Simulation summary

With HSE06, we obtain for a pair made of substitutional Zn and substitutional Pt in Si (charge-state-specific ground-state geometry) a lowest diagonal component of the elastic dipole tensor in its principal axes, for charge state -1 and a Fermi level at the valence band edge (positive if it swells the crystal) of -4.4 eV, a middle eigenvalue of the elastic dipole tensor, charge state -1, E_F at the valence band maximum (positive for lattice expansion) of -1.2 eV and an elastic dipole tensor, max. principal value (q = -1, E_F at VBM, > 0 for expansion) of 7.0 eV.
Calculations on the reaction Cr(CO)6 → Cr(CO)5* + CO (neutral ligand's displacement) on hydroxylated α-Al2O3(0001), with 15.3 bridging OH per nm² (1.37 nm² cell) with r2SCAN+rVV10 (remark: not checked against measurements; the saddle may be that of another motion) yield a surface reaction barrier from the adsorbed reactant, E_act of 1.65 eV, a TS energy vs. separated reactants of 1.20 eV, a backward barrier from the adsorbed products of 0.89 eV and an effective energy barrier including the desorption step (largest climb from any state to any later state) of 1.65 eV.
With HSE06, we obtain for a substitutional Pt impurity at the Mo site in alpha-MoTe₂ a nearest-neighbour distance d_NN of Pt (neighbour: Te), charge +1 of 2.65 angstrom, a displacement of Pt from the lattice site in charge state +1 of 0.34 angstrom, a nearest-neighbour distance d_NN of Pt (neighbour: Te), charge 0 of 2.65 angstrom, a displacement of Pt from the lattice site in charge state 0 of 0.31 angstrom, a nearest-neighbour distance d_NN of Pt (neighbour: Te), charge -1 of 2.66 angstrom and a displacement of Pt from the lattice site in charge state -1 of 0.12 angstrom.
Calculations on germanium-silicon bond oxidation by an aqueous etchant of H₂O₂ plus NH₃ in the GeH(SiH₃)(OH)-SiH₃ cluster used to model SiGe (3 additional explicit water molecules, 1 M preassociated etchant, stepwise oxidation) with r2SCAN-D4/SMD//B3LYP-D4 (remark: this method missed its lab check; ωB97M-V's barriers for Ge and SiGe are far above those from measured etch rates) yield a maximum Gibbs energy rise from the reactants or any minimum to a later transition state at 25 °C of 44.8 kJ mol⁻¹ and a log10 k (Eyring, per bond, k in s⁻¹, 25 °C, 1 M preassociated etchant) of 4.9.
With optB88-vdW//rev-vdW-DF2, we obtain for the reaction Co(EtCp)2* → Co(cyclo[C(CHCH3)CHCHCHCH])(EtCp)* + H* on Co/Si-terminated CoSi2(110) (remark: the same calculation in rev-vdW-DF2 missed its lab check) an activation energy from the adsorbed reactant of 1.03 eV and an energy of the activated complex relative to the reactant in the gas phase of -0.86 eV.
Calculations on a substitutional Zn impurity at the Si site in zinc-blende Si₀.₅Ge₀.₅ (an ordered alloy, charge 0, spin 1, about C3v symmetry, nucleus: Si with 4 Ge at 2.40 Å, 6.04 Å from the atom with the most spin, mean of 6 alike) with HSE06 (remark: probably depends on the cell's size; the isotropic part lacks core polarization) yield a ²⁹Si isotropic hyperfine coupling constant of -0.95 MHz and an anisotropic ²⁹Si hyperfine constant b (A∥ = a + 2b) of -1.12 MHz.
Calculations on an O atom (bonded to 1 In, 1 Ga and 1 Zn; 1.65 Å from the defect) at two interstitial H from a split H2 (charge 0; as one H on metal and a hydroxyl; the metals nearest to either H are Zn at 1.7 Å, Zn at 1.7 Å, Zn at 2.3 Å, Ga at 2.4 Å and Ga at 2.6 Å) in amorphous InGaZnO4 of low density (5.53 g/cm³) with HSE06 on r2SCAN geometries (remark: such values missed their lab check; a learned potential made the glass) yield a nuclear quadrupole coupling constant C_Q of ¹⁷O of 5.07 MHz.
Calculations on interstitial Mn in Al₇BN₈ in Cm, no. 8 (ordered alloy) with DD-RSH-CAM (remark: a lower state may be missing; less sure for a partly filled d or f shell; the carriers may be the host's own; a charge may not be stable; this method missed its lab check) yield a transition level (3-/-) above E_v of 5.57 eV and a transition level (3-/-) below E_c of 0.33 eV.
With PBEsol on HSE06 geometries, we obtain for a pair made of an O vacancy defect and a substitutional Zr impurity at the Hf site in monoclinic HfO₂ in P2₁/c, no. 14 (charge +1, spin 1/2, on the O site with 3 Hf at a mean 2.08 Å, about C1 symmetry, nucleus: O with 4 Hf at 2.10 to 2.29 Å, 6.01 Å from the atom with the most spin) an isotropic ¹⁷O hyperfine constant A_iso of -14.1 MHz, a ¹⁷O anisotropic HFCC A_aniso (A∥ = A_iso + 2A_aniso) of -1.47 MHz, a ¹⁷O quadrupole coupling constant of -0.97 MHz and a ∫(ρ↑ − ρ↓) dV over the atom's Voronoi cell of 0.011 electrons.
With DLPNO-CCSD(T)/CBS//B3LYP-D4 plus ωB97M-V/SMD solvation, we obtain for the HF/H₃O⁺ etching of the Ge-H bond of the GeH₂(SiH₃)-H cluster (model for SiGe) in water (3 additional explicit water molecules, 1 M preassociated etchant, direct pathway without adduct formation) (remark: this method missed its lab check; ωB97M-V's barriers for Ge and SiGe are far above those from measured etch rates) a maximum Gibbs energy rise from the reactants or any minimum to a later transition state at 25 °C of 148.9 kJ mol⁻¹ and a log10 k (Eyring, per bond, k in s⁻¹, 25 °C, 1 M preassociated etchant) of -13.3.
Calculations on Cu on Ti's site in rutile TiO2 in P42/mnm (net spin 3 μB at charge 0 and 2 μB at charge -1) with DD-r2SCAN (remark: the same atoms are lower as another defect; depends on the cell's size; from an extrapolated curve; such values missed their lab check) yield a relaxation energy in charge state 0, from the equilibrium geometry of charge state -1 of 1.15 eV and a S_HR in charge state 0, from the geometry of charge state -1 of 33.
With HISS, we obtain for a Ge dangling bond (backed by two Ge and one Si) with N in place of the Ge near the interface of SiO2 on relaxed Si0.25Ge0.75(001) (Si₀.₂₅Ge₀.₇₅ side of interface 2, d = 0.5 Å) (remark: one site in one model; not checked against measurements) a passivation reaction energy (negative if exothermic) exchanging atoms with N2 molecules and Ge (Fermi level at mid-gap of Si0.25Ge0.75) of -0.07 eV.